Computed values

Formula; Method; Remark; Result
ZnO(101̄0)/LaNbO₄(110), lattice match 2; r2SCAN+rVV10 with HSE06 band edges; -; "hole barrier from ZnO into LaNbO₄ 0.557 eV; electron barrier from LaNbO₄ into ZnO -2.18 eV"
Pm-3m KZnF3(100) on P63/mmc MoSe2(0001); r2SCAN+rVV10 with HSE06 band edges; -; "hole barrier from KZnF₃ into MoSe₂ -2.53 eV; electron barrier from MoSe₂ into KZnF₃ 2.45 eV"
Pm-3m TiRu(100) on Pbcn Mo2C(111); r2SCAN+rVV10; -; "interfacial work of separation 4.73 J/m^2; smallest cross-interface atomic separation 2.13 Å; work function difference (TiRu minus Mo₂C) -0.185 eV"
LaAl0.5Sc0.5O3/Ba0.5Sr0.5GeO3 on LaGaO3(001); a dielectric-dependent hybrid + SOC; this method failed a lab check: barrier for electrons; electron barrier from LaAl₀.₅Sc₀.₅O₃ into Ba₀.₅Sr₀.₅GeO₃ -4.89 eV
NbP(001)/monoclinic HfO₂(111̄) interface; r2SCAN+rVV10 with HSE06 band edges; this method failed a lab check: a barrier's change between two metals on one substrate; "n-type barrier height 1.47 eV; p-type barrier height 4.19 eV"
AgGaS₂(101)/BeTe(110) interface; r2SCAN+rVV10; -; "interfacial work of separation 0.444 J/m^2; smallest cross-interface atomic separation 2.03 Å; interfacial dipole 0.246 eV"
Fd-3m ZnAl2O4(110) on Pm-3m SrTiO3(110); r2SCAN+rVV10; -; "interfacial work of separation 2.88 J/m^2; smallest cross-interface atomic separation 1.83 Å; interfacial dipole 1.33 eV"
KCl(110)/Sc₂S₃(001), lattice match 2; r2SCAN+rVV10 with HSE06 band edges; -; "hole barrier from KCl into Sc₂S₃ -2.30 eV; electron barrier from Sc₂S₃ into KCl 2.37 eV"
P21/c PrCuS2(001) on F-43m BAs(110); r2SCAN+rVV10 with HSE06 band edges; 4f levels left out; "hole barrier from PrCuS₂ into BAs -0.388 eV; electron barrier from BAs into PrCuS₂ -0.0850 eV"
Au₃Lu/Al₂O₃ interface; DFT-r2SCAN; a learned potential made the glass; "work function of the separated electrode 3.77 eV; rigid work of separation 1.59 J/m^2"
P63/mmc Ti3SiC2(0001) on Cmcm CrB(111); r2SCAN+rVV10; -; "interfacial work of separation 5.58 J/m^2; smallest cross-interface atomic separation 2.20 Å; work function difference (Ti₃SiC₂ minus CrB) -0.274 eV"
TiN(100)/NdN(100) interface; r2SCAN+rVV10; this method failed a lab check: work of separation; interfacial work of separation 1.09 J/m^2
P3121 Te(10-10) on F-43m AlAs(100); r2SCAN+rVV10; -; "interfacial work of separation 1.34 J/m^2; smallest cross-interface atomic separation 2.56 Å; interfacial dipole -1.09 eV"
Cd₀.₆₈₇₅Zn₀.₃₁₂₅Se–Zn₀.₂₅Cd₀.₄₃₇₅Mg₀.₃₁₂₅S₀.₈₇₅Se₀.₁₂₅ heterointerface on a (001) InP substrate; HSE06 + SOC; -; "electron barrier from Cd0.6875Zn0.3125Se into Zn0.25Cd0.4375Mg0.3125S0.875Se0.125 0.464 eV; hole barrier from Cd0.6875Zn0.3125Se into Zn0.25Cd0.4375Mg0.3125S0.875Se0.125 0.610 eV; calculated energy gap of Cd0.6875Zn0.3125Se 1.56 eV; calculated energy gap of Zn₀.₂₅Cd₀.₄₃₇₅Mg₀.₃₁₂₅S₀.₈₇₅Se₀.₁₂₅ 2.63 eV"
MnSb(101̄0)/NaN₃(112̄0) interface; r2SCAN+rVV10; this method failed a lab check: work of separation; interfacial work of separation 0.302 J/m^2
SrBiO₃(101̄)/ZnTe(110); r2SCAN+rVV10 with HSE06 band edges; -; "hole barrier from SrBiO₃ into ZnTe -0.275 eV; electron barrier from ZnTe into SrBiO₃ -1.22 eV"